Compound; Space group; System; Theory; Remark; Result; measured
ε-bismuth oxide; -; sulfur at the oxygen position (S(O)), 8e site (0.13, 0.06, 0.83); r²SCAN with HSE06 band edges; -; (0/2-) thermodynamic transition level below the conduction band edge 0.06 eV; -
SrIrIn4; Pmma, #51; -; r²SCAN with spin–orbit coupling; The undoped crystal's own electrons and holes change the coefficient by 10 μV/K or more up to 10²¹ per cm³ at 300 K, up to 10²¹ at 600 K and up to 10²¹ at 900 K, and the second set's often at heavier doping and lower temperature too. Those values hang on the overlap, and on giving electrons and holes the same relaxation time; "intrinsic Seebeck coefficient at 300 K 2 uV/K; intrinsic Seebeck coefficient at 600 K 5 uV/K; intrinsic Seebeck coefficient at 900 K 7 uV/K"; -
chalcopyrite ZnGeAs2; I-42d; interstitial H; HSE06 hybrid DFT; -; "(1+/1-) thermodynamic transition level above the valence band edge 0.81 eV; (1+/1-) thermodynamic transition level below the conduction band edge 0.22 eV"; -
VNiPt2; I4/mmm; -; r2SCAN meta-GGA; -; "Vzz at the V nucleus 0.25 ×10²¹ V/m²; unsigned quadrupole coupling constant (QCC) of V 0.314 MHz; highest nuclear quadrupole resonance frequency of vanadium 0.066 MHz"; -
Fe6AlSn; P4/mmm, #123; -; r2SCAN meta-GGA; -; "lowest-energy plasmon 17.90 eV; energy width ΔE of the hyperbolic window 0.00 eV"; -
Ni5Pt3; Cmmm, #65; -; r²SCAN with spin–orbit coupling; -; "MAE per unit volume 0.13 MJ/m³; magneto-crystalline anisotropy energy E_MCA 0.016 meV per magnetic atom"; -
scheelite-type yttrium orthovanadate; I4_1/a, #88; chlorine at the oxygen position (Cl(O)), in the growth limit that most favours this defect; r²SCAN with HSE06 band edges; further charges may be stable; formation energy with the Fermi level at midgap 0.89 eV; -
BaRh2IrGa4; R-3m, #166; -; r2SCAN meta-GGA; -; "Vzz at the Ir nucleus -4.17 ×10²¹ V/m²; EFG asymmetry (Ir) 0.00; unsigned quadrupole coupling constant (QCC) of Ir 82.3 MHz; highest nuclear quadrupole resonance frequency of iridium 41.1 MHz"; -
Y5Ir2O12; C2/m; (001) surface, ending in YO2 over 2 O, from the bulk band edges; HSE06 hybrid DFT; -; conduction band minimum below the vacuum level 4.0 eV; -
FePt5Ag2; I4/mmm, #139; -; r²SCAN with spin–orbit coupling; -; "Fe orbital magnetic moment (spin quantization axis along c) 0.052 μB; orbital magnetic moment of iron with spins along [110] 0.057 μB"; -
Rh2IrPt; Pmmm, #47; -; r2SCAN meta-GGA; -; "Vzz at the Ir nucleus -0.62 ×10²¹ V/m²; EFG asymmetry (Ir) 0.90; unsigned quadrupole coupling constant (QCC) of Ir 12.1 MHz; highest nuclear quadrupole resonance frequency of iridium 6.84 MHz"; -
2-manganese tetraphosphide; P-1, #2; at the r²SCAN equilibrium geometry; G0W0@PBE; -; calculated band gap 0.7 eV; MnP4 (monoclinic 8-layer (8L), C2/c): band gap 0.28 eV (single crystal, thermal gap, twice the resistivity activation energy, resistivity vs temperature)